When the band of the C-H stretch of CH3 bonded to N (mixed with the antisymmetric C-H stretch of CH3 bonded to N; the 2nd highest in wavenumber of 3 such; one mode per cell) at the reacting site after the step O-H* + Hf(NMe2)4 → O-Hf(NMe2)3* + HNMe2 on AlN(101̄0) surface with each top-layer Al capped by one OH and each top-layer N by one H (cell area 0.9 nm²) is calculated with r²SCAN+rVV10 (remark: noisy force constants; the product may have lower forms), the harmonic wavenumber is 2952 cm-1, the anharmonic wavenumber (Morse estimate) is 2822 cm-1 and the harmonic wavenumber with D in place of H is 2179 cm-1.